Calculated properties

Formula; Symmetry; System; Functional; Result; measured
Ba2Sc2O5; No. 55; -; DD-RSH-CAM with spin-orbit coupling; calculated excess of the least direct gap over the band gap by DD-RSH-CAM 0.14 eV; -
Ba3Bi2TeO9; No. 165; -; HSE06 hybrid DFT; calculated band gap 3.06 eV; -
orthorhombic indium(III) molybdate; -; -; HSE06 hybrid DFT; calculated band gap 5.50 eV; -
YAu2Si2; I4/mmm; -; anisotropic Eliashberg theory in r2SCAN; superconducting temperature by anisotropic Eliashberg theory in r2SCAN 0.2 K; -
Mg3MnTe4; No. 115; -; r2SCAN meta-GGA; calculated band gap 2.61 eV; -
hexagonal molybdenum(IV) telluride; -; -; r2SCAN+rVV10; "shear modulus 30 GPa; Young's modulus 71 GPa"; -
Fe3Co; No. 123; double counting: fixed, kelvin: 600, wavelength: 250; r2SCAN+DMFT at 600 K with a fixed double counting; "paramagnet's gap in DMFT's optics 0.0 eV; reflectance at 250 nm by DMFT 49 %; absorption coefficient at 250 nm by DMFT 120.7 per μm; weight of the conductivity under 0.5 eV by DMFT, as a share of the bands' 61 %; solar absorptance of a metal's flat surface by DMFT 28 %; daylight transmittance of a metal's 10 nm film by DMFT 18 %"; -
AgScSe2; No. 19; -; r2SCANh, of the electrons alone, at long wavelengths; "birefringence 0.112; refractive index 2.943"; -
Sc4SbS2; C2/m; -; r2SCAN+rVV10; "shear modulus 40 GPa; Young's modulus 101 GPa"; -
dipotassium trimolybdate; No. 15; -; r2SCAN meta-GGA; "density 3.58 g/cm³; energy above competing phases 8 meV/atom; cohesive energy 5.34 eV/atom"; density 3.64 g/cm³ (single crystal, X-ray density, X-ray diffraction)
La6HfO12; R-3; (10-11) surface; r2SCAN meta-GGA; surface energy 0.54 J/m²; -
HgZn2Te3; Cc; -; HSE06 hybrid DFT; formation energy -0.50 eV per atom; -
TiFe14Si; No. 65; -; phonons alone in PBEsol, with the spins held in order, at 300 K; "phonon-limited mean free path of electrons at 300 K 5.8 nm; phonon-limited resistivity at 300 K 24.74 μΩ cm"; -
YAlTeO6; P-31c; (10-10) surface; r2SCAN meta-GGA; surface energy 1.42 J/m²; -
ScFe2Si2; No. 57; j: 0.4, double counting: fixed, bands: r2scan, kelvin: 600; r2SCAN+DMFT at 600 K with J = 0.4 eV and a fixed double counting, paramagnetic, with an assumed rate for phonons; paramagnet's resistivity at 600 K by DMFT 486 μΩ cm; -
double perovskite LiLa2OsO6; -; -; r2SCAN meta-GGA; volume 12.4 Å³ per atom; -